Computed values

HSE06 gives a (100)-oriented surface of LiScSiO4 in Pnma (Sc-terminated, with 2 O beneath, from the bulk band edges) a CBM depth below vacuum of -1.10 eV.

HSE06 predicts that a (10-1)-oriented surface of Na2Ba2B10O17(OH)2 in C2 (terminated by OH (out of BOH), with O, BaBO2, B, B (out of BOH) and BO2 beneath, from the bulk band edges) has a CBM depth below vacuum of 0.70 eV.

r2SCAN+rVV10 gives a (10-1)-oriented surface of TaS4 in C2/c (S-terminated, with 2 S and S beneath, from the bulk band edges) a CBM depth below vacuum of 3.93 eV.

r2SCAN+rVV10 predicts that a (010)-oriented surface of C9H11Cd2NO13 in P-1 (terminated by a half-occupied layer of H2O2, with H beneath, from the bulk band edges) has a CBM depth below vacuum of 4.09 eV.

r2SCAN predicts that the (010) surface of Rb2Be2Si2O7 in Pnn2 (ending in Rb2O over Si, from the bulk band edges) has a CBM depth below vacuum of -0.36 eV.

r2SCAN+rVV10 predicts that a (011)-oriented surface of C9H9ClCuN5 in P-1 (H-terminated, with a half-occupied layer of H and C beneath, from the bulk band edges) has a CBM depth below vacuum of 3.03 eV.

r2SCAN+rVV10 gives a (100)-oriented surface of Pd(NO3)2 (palladium nitrate) in P21/c (terminated by a half-occupied layer of O, with O beneath, from the bulk band edges) a CBM depth below vacuum of 5.42 eV.

HSE06 gives a (113)-oriented surface of ordered Ge0.0625Si0.9375 in P-1 (GeSi15-terminated, with GeSi15 beneath, from the bulk band edges) a CBM depth below vacuum of 4.12 eV.

r2SCAN predicts that a (10-2)-oriented surface of ordered Hf0.25Ti0.75O2 in P-1 (HfTiO6-terminated, with 2 Ti beneath, from the bulk band edges) has a CBM depth below vacuum of 4.03 eV.

HSE06 predicts that a (010)-oriented surface of Ag2CdZn3Ga2S8 in P1 (AgS-terminated, with GaS beneath, from the bulk band edges) has a CBM depth below vacuum of 4.09 eV.

r2SCAN+rVV10 predicts that a (110)-oriented surface of ordered Hg0.5Cd0.5Te in Pmn21 (HgCdTe2-terminated, with HgCdTe2 beneath, from the bulk band edges) has a CBM depth below vacuum of 4.94 eV.

r2SCAN predicts that a (101)-oriented surface of Sr2Sn in Pnma (Sr-terminated, with Sn beneath, from the bulk band edges) has a CBM depth below vacuum of 2.53 eV.

HSE06 predicts that a (010)-oriented surface of BaCaSiS4 in P21/m (terminated by a half-occupied layer of S, with BaCaSiS2 beneath, from the bulk band edges) has a CBM depth below vacuum of 3.00 eV.

HSE06 gives a (100)-oriented surface of LaYV2O8 in I-4m2 (terminated by 2 O, with LaYV2O4 beneath, from the bulk band edges) a CBM depth below vacuum of 3.95 eV.

HSE06 gives the (110) surface of Ca2Ta2O7 in C2/m (ending in O over O and Ca, from the bulk band edges) a CBM depth below vacuum of 1.96 eV.

r2SCAN+rVV10 predicts that a (710)-oriented surface of CsCu2Sc3Te6 in C2/m (CuTe-terminated, with CsSc3Te4 beneath, from the bulk band edges) has a CBM depth below vacuum of 4.23 eV.